First-principles data

Formula	System	Theory	Remark	Result
amorphous InGaZnO₄	In atom (bonded to 6 O; 3.32 Å from the defect) at interstitial H (charge +1; as a hydroxyl; nearest metals In at 2.3 Å, Ga at 2.4 Å, In at 2.5 Å, Ga at 2.6 Å and Ga at 2.9 Å)	LAK on r2SCAN geometries	such values missed their lab check, which had only other elements; a learned potential made the glass	¹¹⁵In NMR quadrupolar coupling parameter C_Q 132 MHz
a-InGaZnO (In:Ga:Zn = 4:2:3)	In atom (bonded to 5 O at 2.10 to 2.20 Å), pristine, quenched model 3	r²SCAN	such values missed their lab check, which had only other elements; a learned potential made the glass	¹¹⁵In NMR quadrupolar coupling parameter C_Q 191 MHz; electric field gradient asymmetry parameter 0.61
amorphous In2O3	In atom (bonded to 5 O at 2.03 to 2.20 Å), defect-free, quenched sample 4	r2SCAN with semicore states	such values missed their lab check, which had only other elements; a learned potential made the glass	¹¹⁵In NMR quadrupolar coupling parameter C_Q 166 MHz
a-InGaZnO (In:Ga:Zn = 3:1:1)	In atom (bonded to 5 O at 2.07 to 2.22 Å), pristine, quenched model 3	r2SCAN with semicore states	such values missed their lab check, which had only other elements; a learned potential made the glass	¹¹⁵In NMR quadrupolar coupling parameter C_Q -164 MHz